DFT results

HISS run on O-site F dopant in a-Ga2O3, at an O site originally bonded to Ga at 1.81 Å, Ga at 1.87 Å, Ga at 1.92 Å, Fermi level at the conduction band minimum, against ½F2 and ½O2 (remark: a learned potential made the glass; not checked against measurements; one site in one model; includes a lasting rearrangement of the glass) finished: formation energy in charge state -1 = 0.00 eV